With B3LYP-D4/C-PCM, we obtain for the fourth transition state in the aqueous cleavage of the Zr-N bond of Zr(OH)3-NHZr(OH)3 (a cluster model of the oxidised surface of a nitride of Zr) by H2O2 (keeping its O-O bond) (3 further explicit waters, etchant at 1 mol/L, a path on which the metal first binds the new group; at this point: Zr-N breaks and H transfer) a Zr-N bond distance (bond to the leaving group) of 3.423 Å and a magnitude of the unstable-mode frequency of 51 1/cm.